First-principles data

r2SCAN+D3(BJ)-ATM predicts that Al3PtTaTi (Amm2) has an electronic DOS in a window of about ±0.2 eV centered on the Fermi energy of 0.417 states/eV per atom.
HSE06 gives Ag4AuCu (C2/m) a ΔEf of 0.01 eV per atom.
TPSS gives Cd3MgO4 (Pmmm) (remark: doubtful: it includes the strain energy of another functional's geometry) a ΔEf of -1.45 eV per atom.
GW (G0W0 from HSE06) gives BrF3PdRbTl (Pm) (+2% isotropic strain within the (001) plane) a calculated band-gap energy of 4.93 eV.
PET-OMat-S (machine-learned potential) predicts that CuZr3 (P4/mmm) has a lowest optical-branch frequency at the BZ center (negative for an imaginary mode) of 109.5 cm-1.
r2SCAN gives AlGaN2 (Pmc21) (-2% isotropic strain within the (001) plane) a lattice parameter a of 3.084 Å, a b of 5.333 Å, a unit cell dimension c of 5.145 Å, a ρ of 4.894 g cm⁻³, an average nearest-neighbour interatomic distance of 1.879 Å and a minimum first-shell distance around N of 1.863 Å.
LDA gives BeKSb (P-6m2) a calculated band-gap energy of 0.58 eV.
PBEsol predicts that AlP (P42/mnm) (remark: without LO-TO splitting) has a highest phonon wavenumber at q = 0 (without LO–TO splitting) of 460 cm-1.
PET-MAD-S 1.6 (machine-learned potential) predicts that FrLuSe2 (R-3m) has a second-order elastic constant C44 of 15.61 GPa, a Poisson's ratio (Voigt–Reuss–Hill average) of 0.252, a longitudinal wave velocity of the polycrystalline aggregate of 2.930 km/s, an aggregate shear-wave velocity VS of 1.688 km/s and a θD from the mean sound velocity of 174.6 K.
vdW-DF-cx predicts that N4NbTi3 (Pm-3m) has an electronic DOS in a window of about ±0.2 eV centered on the Fermi energy of 0.420 states/eV per atom.
r2SCAN+D4 predicts that Ba3MgO4 (Pmmm) (remark: doubtful: it includes the strain energy of another functional's geometry) has a ΔEf of -2.60 eV per atom.
r2SCAN predicts that Al3As3GaP (Cm) (-1% isotropic strain within the (010) plane) has a d_max from P to its first coordination shell of 2.395 Å and a strain component in the direction normal to (010) of 0.593 %.
In experiments on V3As (Pm-3n), the band gap is 0 eV (A15, a metal, no gap). r2SCAN+SOC predicts that A15 V3As (Pm-3n) has a calculated band-gap energy of 0.00 eV.
LDA gives Cl4In2Mg (C2/m) a lowest optical-branch frequency at the BZ center (negative for an imaginary mode) of 38.68 cm-1.
MS0 predicts that BaLa2Se3 (P-3m1) has a ΔEf of -2.12 eV per atom.
RS-DDH predicts that Lu2C3N6 (R-3c) has a calculated direct gap Eg,dir of 6.423 eV.